Computed values

According to PBEsol on HSE06 geometries, the point defect Ta_Hf in monoclinic hafnium(IV) oxide (charge 0, spin 1/2, about C1 symmetry, nucleus: Hf with 7 O at 2.05 to 2.25 Å, 3.44 Å from the atom with the most spin) has an atomic spin population (Voronoi partitioning) of 0.021 electrons.
At the HSE06 on r²SCAN geometries level, an In atom (bonded to 6 O; 2.88 Å from the defect) at interstitial H (charge +1; as a hydroxyl; nearest metals In at 2.7 Å, In at 2.7 Å, Ga at 2.8 Å, In at 2.8 Å and In at 2.9 Å) in a-InGaO (In:Ga = 1:1) (remark: such values missed their lab check, which had only other elements; a learned potential made the glass; includes a lasting rearrangement of the glass) shows a ¹¹⁵In C_Q of -187 MHz.
At the r²SCAN+rVV10 level, Al(111) + 1.2 O/nm² (adsorbed on the bare surface) (0.83 nm² supercell) (remark: this method missed its lab check on level shifts) shows a work function (WF) of 4.15 eV and a Φ(modified) − Φ(unmodified) of -0.04 eV.
At the r²SCAN+rVV10 level, the (10-10)-oriented 180° domain wall in GaN with the wurtzite structure (IDB* zigzag inversion domain boundary, -3% biaxial strain perpendicular to the c axis) (remark: not checked against measurements) shows a γ_DW of 404.4 mJ/m², a domain-wall migration barrier per unit area of 723.7 mJ/m², a critical electric field for barrier-free rigid-wall translation at 0 K of 34 MV/cm and a ΔP (across the wall) of 294.6 μC cm⁻².
At the HISS level, V_O defect in the interface region of a-Al2O3 on a-In3GaZn2O8 (0.4 Å into the amorphous Al2O3 from interface 1, total charge 0, reaction: the O vacancy + H2 → 2 H on its cations) (remark: one path at one site in one model; may include a change elsewhere in the stack; not checked against measurements) shows a final-state energy relative to the isolated neutral site and gas-phase H2 of -0.81 eV.
According to HSE06, a C dangling bond with three Si back bonds near the interface of SiO2 on 4H-SiC{0001} polar faces (0.8 Å into the 4H-SiC from interface 2, the C face, (000-1), of 4H-SiC against SiO2, total charge 0, reaction: C-F + H2O → C-OH + HF) (remark: one path at one site in one model; the reactants have a lower arrangement; not checked against measurements) has a forward activation energy of 3.70 eV and an energy of reaction (final minus initial state) of -0.18 eV.
According to ωB97X-D3(BJ), gaseous Li(O2CH)⁺ (doublet, rearranged, cation of: (formato)lithium) has a Li Hirshfeld charge of 0.78 e and a Hirshfeld ρ_s(Li) of 0.00.
At the HSE06 ΔSCF on r²SCAN+rVV10 geometries level, an S atom (in O2S; bonded to 2 O, and to O of the surface) of reacted SO2 (inserted into a surface Si-O bond) on amorphous SiO2 with 4.1 OH groups/nm² (at a coverage of 0.69/nm²) (remark: not checked against measurements; one small patch, and a learned potential made the glass; the surface is metastable, as it has a lower form; other products may be lower) shows a ΔBE(S 2p3/2) vs. gas-phase SO2 (reference S bonded to 2 O) of -0.58 eV.
According to HSE06 on r²SCAN+rVV10 geometries, antipolar orthorhombic Pbca ZrO2 with a chromium cation fraction of 6.25% and a compensating oxygen-vacancy concentration of 1.56% of O sites (zero pressure, one Zr30Cr2O63 SQS) (remark: not checked against measurements) has a highest occupied state relative to that of the ferroelectric Pca2_1 phase (anion alignment) of 0.23 eV and a CBM position referenced to the CBM of the polar Pca21 phase, using anion alignment of 0.16 eV.
According to HSE06 on r²SCAN geometries, heavily phosphorus-doped 4H-SiC (P6_3mc) with 1.56% carbon-site substitution (7.6×10²⁰ cm⁻³) (periodic supercell, dopant charge state q = 0, h site next to 4 Si, undoped r2SCAN cell parameters, site point group 3m, SOC not included) (remark: this method missed its lab check; another form is close in energy, and other methods may prefer it) has a calculated host band gap change from the same number of free electrons alone (jellium countercharge, no dopant atoms) of -0.026 eV, an optical mass m_opt with the donors replaced by host atoms and jellium at the same free-electron count of 0.408 m₀ and an intraband plasma frequency of the pure host at equal electron doping with a homogeneous neutralizing background of 1.60 eV.
According to a collision-limit estimate on r²SCAN-D4//PBE0-D3(BJ), the gas-phase reaction SiH3(tBu) → SiH3 + tBu (remark: not checked against measurements) has a log10 of the upper limit to the high-pressure-limit rate constant (s⁻¹) at 200 °C of -12.4, a log10 of the upper limit to the high-pressure-limit rate constant (s⁻¹) at 300 °C of -6.8 and a log10 of the upper limit to the high-pressure-limit rate constant (s⁻¹) at 400 °C of -3.0.
According to HSE06 (partly with r²SCAN force constants) + T-matrix and Boltzmann transport, the point defect F_O in monoclinic zirconium(IV) oxide (defect of charge +1 on a 3-coordinated O site, orientation average, excluding phonon scattering by free carriers) (remark: the same calculation in r2SCAN missed its lab check on dopants that give free carriers; the defect's scattering is probably a little low; the host's anharmonic force constants fit less well than usual) has a critical defect concentration for a 10% drop in κ_L at 300 K of 4.2e+20 cm^-3.
At the optB86b-vdW level, R-stacked bilayer MoSe2 sliding from the AbA BcB to the AbA CaC configuration (0.5 GPa out-of-plane compression, bottom-to-top site notation, anions capitalized) (remark: not checked against measurements) shows an in-plane lattice parameter a constrained to the monolayer value of 3.291 angstrom, a change in electrostatic potential difference across the slab (vacuum above minus vacuum below) of 119.1 mV, a switchable 2D sheet polarization (half the size of the change in dipole per area normal to the plane) of 0.527 pC/m, a C11 component of the monolayer's 2D stiffness tensor of 116.4 N/m and a C12 component of the monolayer's 2D stiffness tensor of 25.3 N/m.
At the HSE06 level, the point defect Na_i in 4H-carborundum (P6_3mc, hexagonal) (minimum-energy geometry along the jump path) (remark: not checked against measurements) shows a lowest eigenvalue of the elastic dipole tensor in charge state +1, with the Fermi level at the VBM (positive for lattice expansion) of 9.8 eV, an intermediate principal double-force moment of the defect (elastic dipole, positive = expansive), charge +1, Fermi level at the top of the valence band of 19.0 eV and a P_max(q = +1, E_F = E_VBM), largest eigenvalue of the elastic dipole tensor (positive = expansion) of 19.0 eV.
According to LAK + Landauer transport, aluminum at the (110) twist boundary (Σ3) of bcc molybdenum (sitting substitutionally on Mo positions, solute excess counted as 1.19 solute atoms per nm²) (remark: the same calculation in r2SCAN missed its lab check on pure metals' clean boundaries; the solute hardly binds there; the solute's site lies off the boundary plane; may not be converged) has a solute contribution to the specific grain boundary resistance of 0.146 fΩ m², a RA product of 0.938 fΩ m², an average probability of electron reflection of 51.1 % and a ballistic Landauer conductance per unit area of 0.5442 ×10¹⁵ S/m².
At the HSE06 (partly with r²SCAN force constants) + T-matrix and Boltzmann transport level, the point defect As_i in cubic diamond (carbon) (q = +1, 2 unpaired spins, without phonon-carrier scattering) (remark: the same calculation in r2SCAN missed its lab check on dopants that give free carriers; leaves out scattering by the defect's spin or reorientation; rough, as it's largely extrapolated to long waves; from a small supercell, whose images affect the defect strongly) shows a phononic thermal conductivity at 300 K with 1 × 10²¹ defects per cubic centimetre of 116 W m⁻¹ K⁻¹.
According to HSE06 on r²SCAN geometries, an O atom (bonded to 3 In and 1 Zn; 2.65 Å from the defect) at interstitial H (charge -1; as H on metal; nearest metals In at 1.8 Å, Zn at 2.1 Å, In at 2.6 Å, Zn at 2.8 Å and In at 3.0 Å) in amorphous In-Ga-Zn-O (In:Ga:Zn = 4:1:1) (remark: such values missed their lab check; a learned potential made the glass; usually not the lowest form at this charge) has a ¹⁷O quadrupolar coupling constant C_Q of 2.21 MHz.
According to r²SCAN+rVV10, a substrate-free Hf0.5Zr0.5O2 film with a thickness of 6 cation layers, cut parallel to the (100) plane of the polar Pca21 crystal (P ∥ c, alternating Hf/Zr planes, ε_biaxial = +3%, clean) (remark: not checked against measurements; it may have no barrier to the lower form; only metastable) has a cation layer 1–2 spacing (numbering from the +P face) of 2.459 angstrom, a cation layer 2–3 spacing (numbering from the +P face) of 2.592 angstrom, a cation layer 3–4 spacing (numbering from the +P face) of 2.584 angstrom, a cation layer 4–5 spacing (numbering from the +P face) of 2.576 angstrom and a cation layer 5–6 spacing (numbering from the +P face) of 2.724 angstrom.
At the transition-state theory on r²SCAN+rVV10 level, RuO4 adsorbed on a full inhibitor layer of trimethoxy(propyl)silane (bound by Si(nPr)(OMe)3 → SiC6H15O3* + ½ H2; 1.9 per nm²) on clean Ru(0001) (surface cell area 1.57 nm²) (remark: not checked against measurements; with estimated vibrations) shows an Arrhenius parameter E_a of molecular desorption at 250 °C of 3.99 eV, a log10 of the pre-exponential factor for molecular desorption in s⁻¹ at 250 °C of 17.7, a log10 of the rate constant for non-dissociative desorption in s⁻¹ at 150 °C of -29.8, a log10 of the rate constant for non-dissociative desorption in s⁻¹ at 250 °C of -20.7 and a log10 of the rate constant for non-dissociative desorption in s⁻¹ at 350 °C of -14.6.
At the rev-vdW-DF2 level, an ordered monolayer of the phosphonic acid C10H6F17O3P (R-PO(OH)2 → RPO3H* + ½ H2, R = 1H,1H,2H,2H-perfluorodecyl) on clean Au(111) (Γ = 2.29 molecules nm⁻², 1/cell) (remark: this kind of calculation missed its lab check; such changes were mostly too negative; without the herringbone reconstruction) shows a work function shift ΔΦ on coating of 0.68 eV.
At the r²SCAN-D4//PBE0-D3(BJ) level, the gas-phase reaction WO2F2 + H2 → WO2HF + HF (remark: not checked against measurements) shows an enthalpy change of the reaction at 298 K of 132.1 kJ/mol.
According to r2SCAN, an O atom (bonded to 3 Ga at 1.78 to 1.96 Å) in amorphous InGaZnO4 (cooled at 270 K/ps) (defect-free, quenched sample 7) (remark: such values missed their lab check; a learned potential made the glass) has a ¹⁷O quadrupolar coupling constant C_Q of 4.76 MHz and a η (EFG) of 0.58.
At the r2SCAN level, beryllium(11-20) surface (P6_3/mmc, hexagonal) (15.8 Å thick slab, stepped cleavage, 3.57 × 7.84 Å surface cell, Be atom 2.14 Å below the topmost atom) shows a closest Be–Be separation of 2.176 angstrom.
At the r2SCAN level, bulk GaN (P63mc) in which tellurium occupies 2.78% of the nitrogen positions (impurity density 1.2×10²¹ cm⁻³) (periodically repeated neutral dopants, lattice constants fixed at the undoped r2SCAN values, no SOC) (remark: not checked against measurements; the valence band edge is ill-defined) shows a valence band edge shift due to doping (lowest split component) of -0.236 eV, a spectral weight of the lowest sublevel of the split valence band edge of 44 %, a shift caused by doping in the second lowest of the levels split from the top of the valence band of 0.279 eV and a weight of the second-lowest split VBM level in the spectral function of 49 %.